ZrMo$_2$O$_8$ (space group C2/m, no. 12), ε_[001] = -0.8%, uniaxial by r2SCAN+D3(BJ) -> hole effective mass (harmonic mean over directions) 2.234 mₑ, elastic strain energy 0.171 meV atom⁻¹, applied uniaxial stress (σ > 0 for tension) -0.134 GPa
ordered ZnSn$_{0.75}$Si$_{0.25}$P$_2$ (space group C2, no. 5), biaxially strained by +1.2% in the (001) plane by DFT (r2SCAN) -> hole effective mass (harmonic mean over directions) 0.217 mₑ, elastic strain energy 3.126 meV atom⁻¹, mean biaxial stress (tension positive) 1.974 GPa
AgGaS$_2$ (space group R3m, no. 160) by DFT-PBEsol -> hole effective mass (harmonic mean over directions) 0.592 mₑ, 50th-percentile optical transition energy 4.449 eV
YSc$_6$InN$_8$ (space group C2/m, no. 12), biaxially strained by +2% in the (001) plane by DFT-PBEsol -> hole effective mass (harmonic mean over directions) 0.382 mₑ, elastic strain energy 11.42 meV atom⁻¹, mean biaxial stress (tension positive) 7.658 GPa
ordered SrTe$_{0.8}$Se$_{0.2}$ (space group C2/m, no. 12) by DFT-PBEsol -> hole effective mass (harmonic mean over directions) 0.341 mₑ
C7H7IN2O (space group P-1) by r2SCAN+D3(BJ) (remark: doubtful) -> hole effective mass (harmonic mean over directions) 3.104 mₑ
Lu$_8$O$_8$H$_7$F (space group R3m, no. 160), 15 GPa by r2SCAN+SOC -> hole effective mass (harmonic mean over directions) 1.340 mₑ
Sr$_3$Sc$_4$O$_9$ (space group R3, no. 146), at the lattice parameters of Sr$_3$Lu$_4$O$_9$ by DFT (r2SCAN) (remark: doubtful) -> hole effective mass (harmonic mean over directions) 2.049 mₑ
Rb$_4$OsO$_4$ (space group C2/m, no. 12) by DFT (r2SCAN) (remark: doubtful) -> hole effective mass (harmonic mean over directions) 5.911 mₑ
PN$_9$ (space group R-3, no. 148) by MVS -> hole effective mass (harmonic mean over directions) 4.628 mₑ
TlBr$_2$I (space group P6$_3$/mmc, no. 194) by MVS -> hole effective mass (harmonic mean over directions) 1.665 mₑ
C10H12O8 (space group P-1), at 1.5 GPa by rVV10 (remark: doubtful) -> hole effective mass (harmonic mean over directions) 4.764 mₑ
C$_7$H$_7$IO$_4$ (space group P-1, no. 2) by r2SCAN+D3(BJ) (remark: doubtful) -> hole effective mass (harmonic mean over directions) 1.887 mₑ
C$_6$H$_{12}$N$_2$PdS$_4$ (space group P-1, no. 2), biaxially strained by -1% in the (100) plane by rVV10 -> hole effective mass (harmonic mean over directions) 2.396 mₑ, elastic strain energy 0.128 meV atom⁻¹, mean biaxial stress (tension positive) -0.131 GPa
C$_3$ClN (space group P2$_1$/m, no. 11), 3 GPa by r2SCAN+D3(BJ) -> hole effective mass (harmonic mean over directions) 1.073 mₑ
Mg$_2$Sb$_2$O$_7$ (space group P-1, no. 2) by DFT-PBEsol (remark: doubtful) -> hole effective mass (harmonic mean over directions) 5.652 mₑ